First-principles data

Calculations on Ti2SiSb3 (space group P-4m2) with SevenNet-l3i5 (machine-learned potential) yield a lowest ω_opt(Γ) (< 0 if imaginary) of 69.67 cm^-1.
With MACE-MPA-0+D3(BJ) (machine-learned potential), we obtain for scandium sesquiselenide (space group C2/m) a lowest ω_opt(Γ) (< 0 if imaginary) of 58.14 cm^-1.
Calculations on L12-ordered CuAu3 ((110)-plane biaxial strain: +2%, cell clamped out of plane) with EAM (force field) yield a lowest ω_opt(Γ) (< 0 if imaginary) of 61.61 cm^-1.
With PET-OMat-S (machine-learned potential), we obtain for B2NAs (space group R3m) (at the lattice parameters of B2NP) a lowest ω_opt(Γ) (< 0 if imaginary) of 125.3 cm^-1.